Computed values

| Crystal | Method | Remark | Work function of the metal surface exposed by separating the interface [eV] |
|---|---|---|---|
| largely disordered LaRu on amorphous HfO2 with 4.5 O/nm² between them | r2SCAN meta-GGA | a learned potential made the glass | 2.946 |